Simulation summary

* bare W(110) against amorphous Si3N4 having 4.3 NH2 and 4.3 NH sites per nm², initial uptake of tetrakis(dimethylamido)hafnium after the inhibitor trichloro(propyl)silane (100 Pa; a full layer wherever it stays), precursor at 10 Pa: transition-state theory on optB88-vdW//r²SCAN+rVV10 (no better than guessing on published processes) (remark: r2SCAN+rVV10 missed its lab check on sticking probabilities; first steps on ideal surfaces, not a film's selectivity; one patch of a glass that a learned potential made; the slab has a lower form; this approach missed its lab check on selectivity; uptake on Si3N4 is rough; uptake on W(110) is rough) log10 of the uptake rate on W(110) over that on Si3N4 (150 °C) 28.6